a-In–Ga–Zn–O with cation ratio In:Ga:Zn = 1:1:4, Zn atom (bonded to 4 O; 2.39 Å from the defect) at interstitial H (charge -1; as a hydroxyl; nearest metals Zn at 2.4 Å, Ga at 2.6 Å, Zn at 2.6 Å, Ga at 2.7 Å and Zn at 2.8 Å) | DFT (r2SCAN) (remark: such values missed their lab check; a learned potential made the glass; the structure isn't a minimum in HSE06; it may ionize in a larger cell; metals trap two of the electrons, and in HSE06 such forms are almost never as stable as charge +1; includes a lasting rearrangement of the glass) | ⁶⁷Zn quadrupolar coupling constant C_Q 15.6 MHz | EFG asymmetry parameter η 0.87
Si22C22O33H66 supercell representing low-k OSG (SiCOH) with one terminal methyl per Si, reaction Si-CH3 + HBr → Si-Br + CH4 of one molecule with one Si-CH3 bond, at one 1.84 Å bond picked as typical, with the attacked Si bonded to O at 1.63, O at 1.63, O at 1.63 and C at 1.84 Å, and the leaving C to 3 H and 1 Si at angles of 111°, 111° and 111° to the bond, at the transition state | r2SCAN+rVV10 (remark: the glass is a bond-switching model) | partial charge of the attacked silicon from Bader analysis 3.15 e | AIM charge on the departing carbon atom -0.27 e | atoms-in-molecules (AIM) net charge of the molecule's bromine -0.70 e | partial charge (Bader) on the transferred H -0.05 e
ordered Hf0.5Zr0.5O2 in Pc, #7, defect pair of Y substituting for Hf and Mg substituting for Hf, atomically ordered alloy, global-minimum geometry for each charge state q | DFT (r2SCAN) (remark: not checked against measurements) | algebraically smallest eigenvalue of Pij, the elastic dipole tensor, in the -1 charge state with EF at the valence-band edge (positive if the crystal expands) -0.8 eV | intermediate principal value of the elastic dipole tensor (positive = expansive) for charge state -1, Fermi level at the VBM 14.6 eV | largest elastic dipole eigenvalue at charge -1, Fermi energy at the valence-band maximum (positive if the lattice expands) 17.0 eV
a-In–Ga–Zn–O with cation ratio In:Ga:Zn = 2:1:1, O vacancy holding one H (charge 0; as H on metal; the missing O was bonded to 3 In and 1 Zn; nearest metals In at 2.0 Å, In at 2.1 Å, In at 2.4 Å, Zn at 2.5 Å and Zn at 3.5 Å) | DFT (r2SCAN) (remark: not checked against measurements; a learned potential made the glass; it may ionize in a larger cell; this form is never the stable one in HSE06) | standard deviation σ of the entire In, Ga and H hyperfine pattern in ESR 260.6 mT | second-moment width √M2 of the full In, Ga and H ESR hyperfine envelope omitting the nucleus with the largest share of M2 123.2 mT | unpaired-spin participation ratio relative to the cell size (about 170 atoms) 0.075
MoCl4 on Si-terminated tetragonal MoSi2(112) with 19.4 preadsorbed Mo atoms per nm², periodic surface cell of 1.24 square nanometres | optB88-vdW//rev-vdW-DF2 (remark: the same calculation in rev-vdW-DF2 missed its lab check on clean surfaces; an adsorbed state may be short-lived; it may split as it lands) | adsorption energy E_ads (negative = bound) -7.45 eV
gaseous AuBr, name: gold monobromide | PBE0-D3(BJ)//ωB97X-D3(BJ) | adiabatic electron affinity Eea 2.11 eV
amorphous InGaZnO4 of low density (5.24 g/cm³), In atom (with a share of the trapped electrons; neighbours O at 2.16, 2.29, 2.30 and 2.50 Å; nearest metal In at 2.84 Å; 1.77 Å from the defect) at an O vacancy holding one H (charge -1; as H on metal; the missing O was bonded to 2 In and 1 Zn; nearest metals In at 1.5 Å, In at 1.8 Å, Zn at 2.1 Å, Ga at 3.3 Å and Zn at 3.5 Å) | HSE06 ΔSCF on r2SCAN geometries (remark: not checked against measurements; a learned potential made the glass; it may ionize in a larger cell; metals trap two of the electrons, and in HSE06 such forms are almost never as stable as charge +1; without the cell's charged background, about 0.2 eV higher per unit of positive charge) | core-electron binding energy shift ΔCEBE of In 3d from the In mean in the defect-free film -0.31 eV
tungsten silicide (WSi2) in I4/mmm, #139, F in an interstitial position, preferred site, F from HF with H2 evolution | RPBE on rescaled r2SCAN geometries (remark: not checked against measurements) | energy of solution ΔE_sol (ZPE not included) 5.89 eV | E_sol incl. r2SCAN ZPE 5.86 eV